DFT results

SrCuSF [P4/nmm, No. 129] by HSE06 => heat of formation -2.25 eV/atom
NaScSe₂ [P2₁/m, No. 11] by r²SCAN => heat of formation -1.82 eV/atom
Ba₂MnV₂O₇ [P4̄2₁m, No. 113] by r²SCAN => heat of formation -2.76 eV/atom
KNa₄BaSb₃ [P4/mmm, No. 123] by r2SCAN+rVV10 => heat of formation -0.68 eV/atom
Rb₂MgSbI [P4/nmm, No. 129], spin-paired calculation by optB86b-vdW => heat of formation -0.97 eV/atom
Rb₂PtCl₅ [P4/mmm, No. 123] by HSEsol => heat of formation -1.42 eV/atom
LiTlHgTe₂ [I4̄m2, No. 119] by HSEsol => heat of formation -0.52 eV/atom
U₂Ir₃Zn₁₄ [R3̄m, No. 166] by GGA-PBE => heat of formation -0.14 eV/atom
Ce2Co3Ni [R-3m] by GGA-PBE => heat of formation -0.28 eV/atom
MnVO₂ [R3̄m, No. 166] by r2SCAN+U => heat of formation -2.05 eV/atom
Li₂V₅O₁₃ [P1, No. 1] by r2SCAN+U => heat of formation -2.32 eV/atom
Cs₃Sb₇ [P6₃, No. 173] by r²SCAN => heat of formation -0.40 eV/atom